First-principles data

formula, symmetry, system, theory, remark, result, experiment
Ca1 Ge1 S2, Fd-3m, -, r2SCAN, -, strong-absorption edge at α = 10 × 10⁴ cm⁻¹ 2.825 eV; spectral reflectance at 589 nm 29.34 %; RI at 589 nm 3.364; Im(ñ) at 589 nm 0.000; RI at 193 nm 1.103; Im(ñ) at 193 nm 3.011, -
As1 Li3 O4, P-43n, "(001) plane strained biaxially by +3%, remaining dimensions unchanged", r2SCAN, -, strong-absorption edge at α = 10 × 10⁴ cm⁻¹ 5.515 eV; spectral reflectance at 589 nm 7.028 %; RI at 589 nm 1.722; Im(ñ) at 589 nm 0.000; RI at 193 nm 2.092; Im(ñ) at 193 nm 0.334, -
O5 Ta2, Pnma, same cell size and shape as V2O5, PBEsol, -, strong-absorption edge at α = 10 × 10⁴ cm⁻¹ 4.094 eV; spectral reflectance at 589 nm 14.44 %; RI at 589 nm 2.226; Im(ñ) at 589 nm 0.000; RI at 193 nm 2.148; Im(ñ) at 193 nm 0.904, "unstrained O5 Ta2 (phase not stated): refractive index = 2.24 (single crystal, at 514.5 nm)"
Br1 N1 Pb1 Sr1, R3m, -, HSE06, -, strong-absorption edge at α = 10 × 10⁴ cm⁻¹ 3.170 eV; spectral reflectance at 589 nm 20.94 %; RI at 589 nm 2.688; Im(ñ) at 589 nm 0.000; RI at 193 nm 1.945; Im(ñ) at 193 nm 2.010, -
Al2 S5 Se1 Zn3, R3, (0001)-plane biaxial strain: +3%, HSE06, -, strong-absorption edge at α = 10 × 10⁴ cm⁻¹ 4.438 eV; spectral reflectance at 589 nm 15.01 %; RI at 589 nm 2.265; Im(ñ) at 589 nm 0.000; RI at 193 nm 2.788; Im(ñ) at 193 nm 1.534, -
Ge5 S2 Se1 Te2, I4mm, -, HSE06, doubtful, strong-absorption edge at α = 10 × 10⁴ cm⁻¹ 0.998 eV, -
Br2 Ga1, C2/m, at 1.5 GPa, rev-vdW-DF2, -, strong-absorption edge at α = 10 × 10⁴ cm⁻¹ 2.638 eV; spectral reflectance at 589 nm 20.32 %; RI at 589 nm 2.641; Im(ñ) at 589 nm 0.042; RI at 193 nm 1.923; Im(ñ) at 193 nm 1.277, -
Hg1 Li2 Se4 Si1, Pmn21, -, PBEsol, -, strong-absorption edge at α = 10 × 10⁴ cm⁻¹ 2.271 eV; spectral reflectance at 589 nm 28.46 %; RI at 589 nm 3.261; Im(ñ) at 589 nm 0.278; RI at 193 nm 2.133; Im(ñ) at 193 nm 1.722, -
As1 O8 Sc2 V1, Amm2, (001)-plane biaxial strain: +2.25%, GW (G0W0 from PBEsol), -, strong-absorption edge at α = 10 × 10⁴ cm⁻¹ 6.054 eV; spectral reflectance at 589 nm 9.497 %; RI at 589 nm 1.891; Im(ñ) at 589 nm 0.000; RI at 193 nm 2.632; Im(ñ) at 193 nm 0.580, -
hexagonal SrNiO3, P63/mmc, at 3 GPa, PBEsol, -, strong-absorption edge at α = 10 × 10⁴ cm⁻¹ 1.715 eV; spectral reflectance at 589 nm 40.58 %; RI at 589 nm 3.831; Im(ñ) at 589 nm 1.565; RI at 193 nm 1.266; Im(ñ) at 193 nm 1.219, -
NaCd2InS4, Amm2, -, r2SCAN, -, strong-absorption edge at α = 10 × 10⁴ cm⁻¹ 2.992 eV; spectral reflectance at 589 nm 17.75 %; RI at 589 nm 2.449; Im(ñ) at 589 nm 0.124; RI at 193 nm 2.122; Im(ñ) at 193 nm 1.359, -
B2PN, Amm2, -, mTASK, -, strong-absorption edge at α = 10 × 10⁴ cm⁻¹ 2.785 eV; spectral reflectance at 589 nm 21.38 %; RI at 589 nm 2.720; Im(ñ) at 589 nm 0.001; RI at 193 nm 1.846; Im(ñ) at 193 nm 0.682, -
La1 Mg2 O6 Ta1, R-3, at 2.5 GPa, r2SCAN, -, strong-absorption edge at α = 10 × 10⁴ cm⁻¹ 4.997 eV; spectral reflectance at 589 nm 12.05 %; RI at 589 nm 2.063; Im(ñ) at 589 nm 0.000; RI at 193 nm 2.177; Im(ñ) at 193 nm 1.042, -
Bi1 Na2 S2 Sc1 Se2, P2/m, -, r2SCAN, -, strong-absorption edge at α = 10 × 10⁴ cm⁻¹ 2.648 eV; spectral reflectance at 589 nm 27.42 %; RI at 589 nm 3.198; Im(ñ) at 589 nm 0.001; RI at 193 nm 0.839; Im(ñ) at 193 nm 1.651, -
Bi2 Ca1 O6 Zr1, R3, -, GW (G0W0 from HSE06), -, strong-absorption edge at α = 10 × 10⁴ cm⁻¹ 4.678 eV; spectral reflectance at 589 nm 14.85 %; RI at 589 nm 2.254; Im(ñ) at 589 nm 0.000; RI at 193 nm 2.961; Im(ñ) at 193 nm 1.528, -
Hf1 O3, Cmcm, (010)-plane biaxial strain: +0.5%, rev-vdW-DF2, -, strong-absorption edge at α = 10 × 10⁴ cm⁻¹ 5.585 eV; spectral reflectance at 589 nm 12.91 %; RI at 589 nm 2.122; Im(ñ) at 589 nm 0.000; RI at 193 nm 2.954; Im(ñ) at 193 nm 0.548, -
IrSnTe, P21/c, -, PBEsol, -, strong-absorption edge at α = 10 × 10⁴ cm⁻¹ 1.144 eV; spectral reflectance at 589 nm 49.60 %; RI at 589 nm 4.998; Im(ñ) at 589 nm 1.922; RI at 193 nm 1.363; Im(ñ) at 193 nm 2.516, -
Bi2 Ca5 O2, P4/mmm, (001)-plane biaxial strain: +3.6%, evGW0@r2SCAN, -, strong-absorption edge at α = 10 × 10⁴ cm⁻¹ 2.832 eV; spectral reflectance at 589 nm 22.44 %; RI at 589 nm 2.800; Im(ñ) at 589 nm 0.000; RI at 193 nm 1.480; Im(ñ) at 193 nm 2.264, -
lonsdaleite Si, -, -, AM05, -, strong-absorption edge at α = 10 × 10⁴ cm⁻¹ 2.401 eV; spectral reflectance at 589 nm 42.22 %; RI at 589 nm 4.706; Im(ñ) at 589 nm 0.151; RI at 193 nm 0.812; Im(ñ) at 193 nm 2.724, "Si (diamond, Fd-3m): refractive index = 3.4975 (at 1350 nm)"
Al1 Ga1 S2 Se1, Cmc21, -, HSE06+D3(BJ), -, strong-absorption edge at α = 10 × 10⁴ cm⁻¹ 4.213 eV; spectral reflectance at 589 nm 19.39 %; RI at 589 nm 2.574; Im(ñ) at 589 nm 0.000; RI at 193 nm 2.955; Im(ñ) at 193 nm 1.585, -
SiSn, P3m1, -, HSE06, "doubtful: the k-mesh, or the interpolation on it, may be too coarse", strong-absorption edge at α = 10 × 10⁴ cm⁻¹ 2.254 eV; spectral reflectance at 589 nm 40.27 %; RI at 589 nm 4.450; Im(ñ) at 589 nm 0.319; RI at 193 nm 0.877; Im(ñ) at 193 nm 2.649, -
LaInS3, Cmc21, -, r2SCAN+D3(BJ), -, strong-absorption edge at α = 10 × 10⁴ cm⁻¹ 3.295 eV; spectral reflectance at 589 nm 20.14 %; RI at 589 nm 2.629; Im(ñ) at 589 nm 0.008; RI at 193 nm 2.167; Im(ñ) at 193 nm 1.389, -
C1 Li1 N1 O1, Pm, -, GW (G0W0 from HSE06), -, strong-absorption edge at α = 10 × 10⁴ cm⁻¹ 8.276 eV; spectral reflectance at 589 nm 6.570 %; RI at 589 nm 1.689; Im(ñ) at 589 nm 0.000; RI at 193 nm 1.929; Im(ñ) at 193 nm 0.000, -
K2 O7 Pb1 Sn2 Sr1, P3, -, HSE06, -, strong-absorption edge at α = 10 × 10⁴ cm⁻¹ 4.425 eV; spectral reflectance at 589 nm 8.288 %; RI at 589 nm 1.809; Im(ñ) at 589 nm 0.000; RI at 193 nm 1.775; Im(ñ) at 193 nm 0.876, -
Al1 N3 W1, Pmc21, -, r2SCAN, -, strong-absorption edge at α = 10 × 10⁴ cm⁻¹ 2.120 eV; spectral reflectance at 589 nm 29.66 %; RI at 589 nm 3.328; Im(ñ) at 589 nm 0.440; RI at 193 nm 2.450; Im(ñ) at 193 nm 1.651, -
Cs1 F6 K1 S1, P312, -, r2SCAN, -, strong-absorption edge at α = 10 × 10⁴ cm⁻¹ 4.370 eV; spectral reflectance at 589 nm 5.494 %; RI at 589 nm 1.612; Im(ñ) at 589 nm 0.000; RI at 193 nm 1.505; Im(ñ) at 193 nm 0.004, -
Ag2 Be1 S1 Sn1 Te3, P1, -, HSE06, -, strong-absorption edge at α = 10 × 10⁴ cm⁻¹ 2.069 eV; spectral reflectance at 589 nm 33.71 %; RI at 589 nm 3.673; Im(ñ) at 589 nm 0.572; RI at 193 nm 2.075; Im(ñ) at 193 nm 2.002, -
Hf1 Pt1 S1 Se3, Cm, -, r2SCAN+D3(BJ), -, strong-absorption edge at α = 10 × 10⁴ cm⁻¹ 1.398 eV; spectral reflectance at 589 nm 41.14 %; RI at 589 nm 3.764; Im(ñ) at 589 nm 1.698; RI at 193 nm 1.952; Im(ñ) at 193 nm 1.791, -
Al2SSeTe, P1, P1 order with 62% unlike pairs, r2SCAN, -, strong-absorption edge at α = 10 × 10⁴ cm⁻¹ 3.545 eV; spectral reflectance at 589 nm 20.19 %; RI at 589 nm 2.632; Im(ñ) at 589 nm 0.000; RI at 193 nm 2.169; Im(ñ) at 193 nm 2.061, -
F6 Fr2 Pd1, Fm-3m, -, PBEsol, -, strong-absorption edge at α = 10 × 10⁴ cm⁻¹ 3.912 eV; spectral reflectance at 589 nm 8.086 %; RI at 589 nm 1.795; Im(ñ) at 589 nm 0.000; RI at 193 nm 1.038; Im(ñ) at 193 nm 0.059, -
Al1 Au1 Se4 Sn1, I-4, -, r2SCAN0, -, strong-absorption edge at α = 10 × 10⁴ cm⁻¹ 2.967 eV; spectral reflectance at 589 nm 22.81 %; RI at 589 nm 2.829; Im(ñ) at 589 nm 0.000; RI at 193 nm 2.288; Im(ñ) at 193 nm 1.558, -
Be4 Mg1 Te5, I-4m2, same cell size and shape as Be4CdTe5, PBEsol, -, strong-absorption edge at α = 10 × 10⁴ cm⁻¹ 3.348 eV; spectral reflectance at 589 nm 25.66 %; RI at 589 nm 3.053; Im(ñ) at 589 nm 0.002; RI at 193 nm 1.201; Im(ñ) at 193 nm 2.666, -